VCuAl (P63/mmc) by r²SCAN → shear modulus 79 GPa, Young's modulus 196 GPa
MoCoP (Pnma) by r²SCAN → shear modulus 131 GPa, Young's modulus 338 GPa
LaCeIr4 (F-43m) by r²SCAN → shear modulus 70 GPa, Young's modulus 187 GPa
Li$_{3}$Ca$_{3}$SbAs$_{2}$ (P$\bar{6}$2m, No. 189) by r²SCAN → shear modulus 38.4 GPa, Young's modulus 90 GPa
AuSbTe (P3m1) by r2SCAN+rVV10 → shear modulus 34 GPa, Young's modulus 88 GPa
GaAlO$_{3}$ (R3c, No. 161) by r²SCAN → shear modulus 132 GPa, Young's modulus 336 GPa
BaEuZn$_{2}$Si$_{2}$ (P$\bar{3}$m1, No. 164) by r²SCAN → shear modulus 41.8 GPa, Young's modulus 100 GPa
YMgSn (I4/mmm, No. 139) by r²SCAN → shear modulus 42.4 GPa, Young's modulus 103 GPa
Mo3Hg (Pm-3n) by r²SCAN → shear modulus 59 GPa, Young's modulus 164 GPa
NaSiB (P63/mmc) by r2SCAN+rVV10 → shear modulus 53 GPa, Young's modulus 127 GPa
antifluorite Li$_{2}$S (Fm$\bar{3}$m, No. 225) by r²SCAN → shear modulus 35.3 GPa, Young's modulus 83 GPa
Ce$_{3}$AcTe$_{2}$F$_{8}$ (Pmc2$_{1}$, No. 26) by r2SCAN+U → shear modulus 40 GPa, Young's modulus 104 GPa
RhPd (P6$_{3}$/mmc, No. 194), NSP calculation by r²SCAN → shear modulus 91 GPa, Young's modulus 242 GPa
ScReSn$_{4}$ (I4/mcm, No. 140) by r²SCAN → shear modulus 67 GPa, Young's modulus 164 GPa
MnVO4 (Cmmm) by r2SCAN+U → shear modulus 132 GPa, Young's modulus 335 GPa
scheelite-type YAsO4 (I41/a) by r²SCAN → shear modulus 77 GPa, Young's modulus 198 GPa